DFT results

bare CoSi2(111), ending in a Si-Co-Si trilayer, surface Si atom (bonded to 4 Co and 2 Si, and to C of the adsorbate; 1.0 Å below the adsorbate-free surface's top heavy atom) beside reacted CF (split into C (on Si) and F (on Si)), coverage 0.91 per nm² by r²SCAN on r²SCAN+rVV10 geometries (remark: other products may be lower) => Bader charge of Si (ground state) 0.91 e, Bader charge of Si (with the core hole, counting its charge) -0.04 e
hydroxylated α-cristobalite SiO2(101) (single silanols, 4.9 OH/nm²), Si atom (in Cl2HSi; bonded to H and 2 Cl, and to O of the surface) of the adsorbed product of the step O-H* + SiHCl3 → O-SiHCl2* + HCl, θ = 0.61 nm⁻² by r²SCAN on r²SCAN+rVV10 geometries (remark: the product may have lower forms) => Bader charge of Si (ground state) 2.92 e, Bader charge of Si (with the core hole, counting its charge) 2.54 e, adsorbate's gain of Bader electrons with the core hole (which overstates the charge transfer) 0.23
O(2×2)/Ru(0001) surface with hcp-site O at 1/4 ML coverage, Si atom (in ISi; bonded to I, and to O and Ru of the surface) of reacted SiI4 (split into ISi (on O and Ru) and 3 × I (on Ru)), θ = 0.99 nm⁻² by r²SCAN on r²SCAN+rVV10 geometries (remark: other products may be lower) => Bader charge of Si (ground state) 1.68 e, Bader charge of Si (with the core hole, counting its charge) 0.99 e, adsorbate's gain of Bader electrons with the core hole (which overstates the charge transfer) 1.35
4H-silicon carbide, point defect Si_{i}, 4H polytype, charge +2, atom: Si with 3 C at 1.86 Å and 6 Si at 2.30 to 2.36 Å, part of the defect by DFT-r2SCAN => Bader charge of Si (ground state) 1.63 e
Ir(111), with a quarter layer of O in fcc hollows (2×2), Si atom (in H4NSi3; bonded to H and N, and to O and Ir of the surface) of reacted trisilylamine (split into H4NSi3 (on Ir and O) and 5 × H (on Ir)), coverage 0.98 per nm² by r²SCAN on r²SCAN+rVV10 geometries (remark: other products may be lower) => Bader charge of Si (ground state) 2.73 e, Bader charge of Si (with the core hole, counting its charge) 2.06 e, adsorbate's gain of Bader electrons with the core hole (which overstates the charge transfer) 1.33
bare (100)-oriented silicon surface with asymmetric dimers in a primitive (2×2) pattern, surface Si atom (bonded to 3 Si, and to O of the adsorbate; 0.3 Å below the adsorbate-free surface's top heavy atom) beside reacted HCOOH (split into CHO2 (on Si) and H (on Si)), θ = 0.85 nm⁻² by r²SCAN on r²SCAN+rVV10 geometries (remark: other products may be lower) => Bader charge of Si (ground state) 0.74 e, Bader charge of Si (with the core hole, counting its charge) -0.34 e
β-Si3N4 (0001) with surface densities of 6.0 nm⁻² for NH2 and 6.0 nm⁻² for NH, surface Si atom (bonded to 3 N, and to F of the adsorbate; 1.5 Å below the adsorbate-free surface's top heavy atom) beside reacted F2 (split into FH2N (with NH2 from the slab, with no bond to the surface) and F (on Si)), θ = 0.67 nm⁻² by r²SCAN on r²SCAN+rVV10 geometries (remark: other products may be lower) => Bader charge of Si (ground state) 3.13 e, Bader charge of Si (with the core hole, counting its charge) 3.20 e
bare (111)-oriented copper surface, Si atom (bonded to 2 Cl, and to 3 Cu of the surface) of intact adsorbed SiCl2, θ = 1.14 nm⁻² by r²SCAN on r²SCAN+rVV10 geometries (remark: at best metastable, as a reacted form is lower) => Bader charge of Si (ground state) 1.54 e, Bader charge of Si (with the core hole, counting its charge) 0.75 e, adsorbate's gain of Bader electrons with the core hole (which overstates the charge transfer) 1.36